Simulation summary

Calculations on As4BiCd4Na(11-1) (space group No. 10) with r2SCAN+rVV10 yield an ionization potential (IP) of 4.7 eV. Calculations on As2Au2LaNa(031) (space group No. 58) with r2SCAN+rVV10 yield an ionization potential (IP) of 4.1 eV. With r2SCAN+rVV10, we obtain for Bi2Mg9Te6(100) (space group No. 199) an ionization potential (IP) of 5.6 eV. With r2SCAN+U, we obtain for the (201) surface of MnFeF5 (space group Pnma) an ionization potential (IP) of 6.7 eV. With r²SCAN, we obtain for InO4V-V(010) an ionization potential (IP) of 7.6 eV. With r2SCAN+U, we obtain for the (3-1-21) surface of MnTe6O13 (space group R-3) an ionization potential (IP) of 5.0 eV. With r²SCAN, we obtain for BeNa2O2(10-1) (space group No. 12) an ionization potential (IP) of 4.3 eV. Calculations on Fe4In2NaO12Sb(010) (space group No. 14) with r2SCAN+U yield an ionization potential (IP) of 5.8 eV. Calculations on B2Fe3LiNi2O10(201) (space group No. 55) with r2SCAN+U yield an ionization potential (IP) of 5.4 eV. With r²SCAN, we obtain for HfSe3Sn(001) (space group No. 62) an ionization potential (IP) of 5.4 eV. With r²SCAN, we obtain for the (21-1) surface of Th2HfO6 (space group P2/c) an ionization potential (IP) of 6.3 eV. With r2SCAN+rVV10, we obtain for the (110) surface of Cs2Cd3S6 (space group C2/c) an ionization potential (IP) of 4.7 eV. With r²SCAN, we obtain for CdPo(10-10) (space group No. 186) an ionization potential (IP) of 5.1 eV. With r2SCAN+rVV10, we obtain for the (01-1) surface of CdBr2Cl3 (space group P-1) an ionization potential (IP) of 6.4 eV. With r²SCAN, we obtain for wurtzite MnO(10-10) an ionization potential (IP) of 3.7 eV. With r²SCAN, we obtain for BiGaO3(111) (space group No. 15) an ionization potential (IP) of 5.5 eV.